DFT results

Q: What does r²SCAN+rVV10 give for La2AtBr5 (space group Pm, monoclinic)?
A: The DOS effective mass md* of the conduction band is 14 m0, the effective density of states for electrons at T = 300 K is 1.3e+21 cm⁻³, the energy distance from the lowest conduction band to the next is 0.00 eV, the mh is 1.7 m0, the DOS effective mass m*_DOS (holes) is 1.9 m0 and the effective density of states in the valence band at 300 K is 6.4e+19 cm⁻³.

Q: What does HSE06 give for Co3Mn3Sb2O16 (space group P1, triclinic)?
A: The calculated band-gap energy is 2.58 eV.

Q: What does r2SCAN give for Cs2ZnSn (space group Cmcm, orthorhombic)?
A: The volume is 44.1 Å^3/atom.

Task: estimate the r²SCAN+rVV10 result for C14H15NO3 (space group P2_1, monoclinic).
Answer: effective mass of electrons 11.00 m0